Measurements on Cu2ZnSnSe4 (I-4) find a formation enthalpy of -391.91 kJ/mol (298 K, calorimetry from elements). stannite Cu₂ZnSnSe₄ was studied in DFT (LDA), where its heat of formation equals -0.36 eV atom⁻¹.
trigonal C1 Sn1 Y1 Zr1 (space group P3̄m1, No. 164) was studied in DFT (LDA), where its heat of formation equals -0.73 eV atom⁻¹.
Within DFT (r2SCAN), triclinic As2 Ca3 Mg1 N6 (space group P1, No. 1) is found to have a heat of formation of -0.73 eV atom⁻¹.
Within DFT (r2SCAN), Mg2Zr3O8 (space group C2/m) is found to have a heat of formation of -3.33 eV atom⁻¹.
rhombohedral ordered AlAs₀.₈Sb₀.₂ (space group R3m, No. 160) was studied in LAK (remark: doubtful: it includes the strain energy of another functional's geometry), where its heat of formation equals -0.48 eV atom⁻¹.
Within DFT (r2SCAN), tetragonal Ag1 B1 Cu1 Ga1 O4 (space group I4̄, No. 82) is found to have a heat of formation of -1.47 eV atom⁻¹.
tetragonal Ge2 Ni1 Ru1 (space group P4/mmm, No. 123) was studied in DFT (PBEsol), where its heat of formation equals -0.18 eV atom⁻¹.
Within vdW-DF3-opt1, BiSb3Se4Te2 (space group Pm) is found to have a heat of formation of -0.21 eV atom⁻¹.
Within PET-MAD-S 1.6 (machine-learned potential), cubic Au5 Ba1 (space group F4̄3m, No. 216) is found to have a heat of formation of -0.41 eV atom⁻¹.
tetragonal Sn1 Zr2 (space group I4/mmm, No. 139) was studied in hybrid DFT (HSE06) (remark: doubtful: it includes the strain energy of another functional's geometry), where its heat of formation equals -0.50 eV atom⁻¹.
rhombohedral Sn3 Te8 Zr1 (space group R3̄m, No. 166) was studied in r2SCAN+rVV10 (remark: doubtful: it includes the strain energy of another functional's geometry), where its heat of formation equals -0.33 eV atom⁻¹.
trigonal ordered Rb₀.₅Cs₂.₅P (space group P3m1, No. 156) was studied in DFT (LDA) (remark: doubtful: it includes the strain energy of another functional's geometry), where its heat of formation equals -0.24 eV atom⁻¹.
Within r2SCAN-L, trigonal Ir1 Pt2 (space group P3̄m1, No. 164) is found to have a heat of formation of 0.06 eV atom⁻¹.
tetragonal Bi1 Ca2 Mg1 N1 (space group P4/mmm, No. 123) was studied in DFT (r2SCAN), where its heat of formation equals -1.03 eV atom⁻¹.
Within DFT (PBEsol), PbMgSnHgTe4 (space group P2/m) is found to have a heat of formation of -0.34 eV atom⁻¹.
Within optB88-vdW, orthorhombic Ag3 Ca1 Ga2 (space group Cmmm, No. 65) (remark: doubtful: it includes the strain energy of another functional's geometry) is found to have a heat of formation of -0.25 eV atom⁻¹.
Within DFT (r2SCAN), monoclinic Cd1 Cu1 S3 Sc1 (space group Cm, No. 8) is found to have a heat of formation of -1.17 eV atom⁻¹.
tetragonal Be1 Hg2 Se5 Zn2 (space group I4̄m2, No. 119) was studied in DFT (PBEsol), where its heat of formation equals -0.46 eV atom⁻¹.
orthorhombic Al3 Ir2 Rh1 Ru3 Ti3 (space group Imm2, No. 44) was studied in DFT (r2SCAN), where its heat of formation equals -1.08 eV atom⁻¹.
Within PET-MAD-S 1.6 (machine-learned potential), monoclinic ordered KLiCdSe₁.₅S₀.₅ (space group C2, No. 5) is found to have a heat of formation of -1.22 eV atom⁻¹.
orthorhombic La2 Li3 Mg1 Pd4 (space group C222, No. 21) was studied in optB88-vdW, where its heat of formation equals -0.65 eV atom⁻¹.
Within r2SCAN+SOC, hexagonal Ba2 Si1 Zn3 (space group P6̄m2, No. 187) is found to have a heat of formation of -0.32 eV atom⁻¹.
Within r2SCAN-L, tetragonal Cs2 F4 Nb1 (space group I4/mmm, No. 139) is found to have a heat of formation of -2.42 eV atom⁻¹.
Na2AlGaS3Te (space group P1) was studied in PBEsol+D3(BJ) (remark: doubtful: it includes the strain energy of another functional's geometry), where its heat of formation equals -1.00 eV atom⁻¹.
Within r2SCAN+rVV10, trigonal Pt1 S5 Se5 Ti4 (space group P3m1, No. 156) is found to have a heat of formation of -1.25 eV atom⁻¹.
orthorhombic ordered In₀.₆Ga₀.₄P₀.₂As₀.₈ (space group Imm2, No. 44) was studied in DFT (LDA) (remark: doubtful: it includes the strain energy of another functional's geometry), where its heat of formation equals -0.23 eV atom⁻¹.
Within DFT (LDA), cubic Au1 Cu4 Zr1 (space group F4̄3m, No. 216) (remark: doubtful: it includes the strain energy of another functional's geometry) is found to have a heat of formation of -0.30 eV atom⁻¹.
Within DFT (PBEsol), tetragonal As4 Ga2 Hg1 Sn1 (space group I4̄2m, No. 121) is found to have a heat of formation of -0.14 eV atom⁻¹.
cubic In1 Sn1 (space group Pm3̄m, No. 221) was studied in RPA@r2SCAN, where its heat of formation equals 0.08 eV atom⁻¹.
monoclinic Ni1 Pd2 Ti2 (space group Cm, No. 8) was studied in DFT (PBEsol), where its heat of formation equals -0.51 eV atom⁻¹.
Within DFT (LDA), LiPd2Cu9 (space group P-3m1) (remark: doubtful: it includes the strain energy of another functional's geometry) is found to have a heat of formation of -0.07 eV atom⁻¹.
Cd4SSe2Te (space group C2/m) was studied in PET-OMAD-S (machine-learned potential), where its heat of formation equals -0.42 eV atom⁻¹.